Relaxed structures from a DFT study of TaCl5 adsorbed on bare Cu(100)

They can include metastable forms and reference structures, such as a clean host or a free molecule. Learned potentials proposed many of the starting structures, and made any amorphous part.

A slab (Cl5Cu64Ta), relaxed in rev-vdW-DF2 with the first 32 atoms held:
70
Lattice="10.204 0 0 0 10.204 0 0 0 26.3458" pbc="T T F"
Cu 1.276 1.276 5.066
Cu 3.826 1.276 5.066
Cu 6.378 1.276 5.066
Cu 8.928 1.276 5.066
Cu 1.276 3.826 5.066
Cu 3.826 3.826 5.066
Cu 6.378 3.826 5.066
Cu 8.928 3.826 5.066
Cu 1.276 6.378 5.066
Cu 3.826 6.378 5.066
Cu 6.378 6.378 5.066
Cu 8.928 6.378 5.066
Cu 1.276 8.928 5.066
Cu 3.826 8.928 5.066
Cu 6.378 8.928 5.066
Cu 8.928 8.928 5.066
Cu 0 0 6.87
Cu 2.551 0 6.87
Cu 5.102 0 6.87
Cu 7.653 0 6.87
Cu 0 2.551 6.87
Cu 2.551 2.551 6.87
Cu 5.102 2.551 6.87
Cu 7.653 2.551 6.87
Cu 0 5.102 6.87
Cu 2.551 5.102 6.87
Cu 5.102 5.102 6.87
Cu 7.653 5.102 6.87
Cu 0 7.653 6.87
Cu 2.551 7.653 6.87
Cu 5.102 7.653 6.87
Cu 7.653 7.653 6.87
Cu 1.266 1.286 8.685
Cu 3.827 1.27 8.668
Cu 6.388 1.286 8.685
Cu 8.929 1.292 8.695
Cu 1.259 3.827 8.695
Cu 3.827 3.827 8.665
Cu 6.394 3.827 8.695
Cu 1.266 6.368 8.685
Cu 3.827 6.383 8.668
Cu 6.388 6.368 8.685
Cu 8.929 6.361 8.695
Cu 1.281 8.929 8.668
Cu 3.827 8.929 8.665
Cu 6.372 8.929 8.668
Cu 8.929 8.929 8.665
Cu 8.929 3.827 8.78
Cu 2.577 2.55 10.42
Cu 5.077 2.55 10.42
Cu 2.577 5.103 10.42
Cu 5.077 5.103 10.42
Cu 0.001 7.679 10.42
Cu 2.558 7.66 10.417
Cu 5.096 7.66 10.417
Cu 7.652 7.679 10.42
Cu 0.001 10.179 10.42
Cu 2.558 10.198 10.417
Cu 5.096 10.198 10.417
Cu 7.652 10.179 10.42
Cu 0.01 2.541 10.531
Cu 7.643 2.541 10.531
Cu 0.01 5.112 10.531
Cu 7.643 5.112 10.531
Ta 8.929 3.827 12.745
Cl 0.435 2.117 12.811
Cl 7.219 2.117 12.811
Cl 0.435 5.538 12.811
Cl 7.218 5.537 12.811
Cl 8.929 3.827 15.081

A slab (Cl5Cu64Ta), relaxed in vdW-DF2 with the first 32 atoms held:
70
Lattice="10.6168 0 0 0 10.6168 0 0 0 27.4118" pbc="T T F"
Cu 1.327 1.327 5.271
Cu 3.981 1.327 5.271
Cu 6.636 1.327 5.271
Cu 9.289 1.327 5.271
Cu 1.327 3.981 5.271
Cu 3.981 3.981 5.271
Cu 6.636 3.981 5.271
Cu 9.289 3.981 5.271
Cu 1.327 6.636 5.271
Cu 3.981 6.636 5.271
Cu 6.636 6.636 5.271
Cu 9.289 6.636 5.271
Cu 1.327 9.289 5.271
Cu 3.981 9.289 5.271
Cu 6.636 9.289 5.271
Cu 9.289 9.289 5.271
Cu 0 0 7.148
Cu 2.655 0 7.148
Cu 5.308 0 7.148
Cu 7.963 0 7.148
Cu 0 2.655 7.148
Cu 2.655 2.655 7.148
Cu 5.308 2.655 7.148
Cu 7.963 2.655 7.148
Cu 0 5.308 7.148
Cu 2.655 5.308 7.148
Cu 5.308 5.308 7.148
Cu 7.963 5.308 7.148
Cu 0 7.963 7.148
Cu 2.655 7.963 7.148
Cu 5.308 7.963 7.148
Cu 7.963 7.963 7.148
Cu 1.311 1.344 9.041
Cu 3.982 1.316 9.012
Cu 6.652 1.343 9.041
Cu 9.29 1.349 9.049
Cu 1.306 3.982 9.049
Cu 3.982 3.981 9.001
Cu 6.658 3.982 9.049
Cu 1.311 6.619 9.041
Cu 3.982 6.647 9.012
Cu 6.652 6.62 9.041
Cu 9.29 6.614 9.049
Cu 1.338 9.29 9.012
Cu 3.982 9.29 9.017
Cu 6.625 9.29 9.012
Cu 9.29 9.29 9.001
Cu 9.29 3.982 9.098
Cu 2.684 2.657 10.818
Cu 5.28 2.657 10.818
Cu 2.684 5.306 10.818
Cu 5.28 5.306 10.818
Cu 2.659 7.968 10.829
Cu 5.304 7.968 10.829
Cu 7.965 7.992 10.818
Cu 10.615 7.992 10.818
Cu 2.659 10.612 10.829
Cu 5.304 10.613 10.829
Cu 7.965 10.589 10.818
Cu 10.615 10.589 10.818
Cu 0 2.655 10.928
Cu 7.962 2.654 10.927
Cu -0.001 5.308 10.928
Cu 7.963 5.309 10.928
Cl 0.377 2.29 13.503
Cl 7.601 2.293 13.505
Cl 0.379 5.689 13.501
Cl 7.598 5.686 13.503
Ta 9.298 3.99 13.782
Cl 9.303 3.995 16.104
